Computed values

Task: estimate the r2SCAN+rVV10 result for monoclinic C₁₉H₁₆ClNO₃ (space group No. 4).
Answer: mean atoms-in-molecules (AIM) basin volume for C 10.0 Å^3, mean atoms-in-molecules (AIM) basin volume for H 6.5 Å^3, mean atoms-in-molecules (AIM) basin volume for O 17.1 Å^3, mean atoms-in-molecules (AIM) basin volume for N 7.0 Å^3 and mean atoms-in-molecules (AIM) basin volume for Cl 30.3 Å^3

Q: What does r2SCAN+rVV10 give for rhombohedral Br12 Os1 Sr1 Y6 (space group No. 148)?
A: The mean atoms-in-molecules (AIM) basin volume for Sr is 19.2 Å^3, the mean atoms-in-molecules (AIM) basin volume for Y is 16.2 Å^3, the mean atoms-in-molecules (AIM) basin volume for Os is 37.8 Å^3 and the mean atoms-in-molecules (AIM) basin volume for Br is 39.6 Å^3.

Q: What does r2SCAN+rVV10 give for monoclinic C₁₂H₁₆Br₂CuN₄O₄ (space group No. 14)?
A: The mean atoms-in-molecules (AIM) basin volume for N is 14.8 Å^3, the mean atoms-in-molecules (AIM) basin volume for H is 4.3 Å^3, the mean atoms-in-molecules (AIM) basin volume for Cu is 9.4 Å^3, the mean atoms-in-molecules (AIM) basin volume for C is 9.8 Å^3, the mean atoms-in-molecules (AIM) basin volume for O is 17.9 Å^3 and the mean atoms-in-molecules (AIM) basin volume for Br is 39.8 Å^3.

Q: What does r2SCAN give for trigonal Ca1 F6 Sn1 (space group No. 149)?
A: The mean atoms-in-molecules (AIM) basin volume for Ca is 12.1 Å^3, the mean atoms-in-molecules (AIM) basin volume for Sn is 9.2 Å^3 and the mean atoms-in-molecules (AIM) basin volume for F is 16.5 Å^3.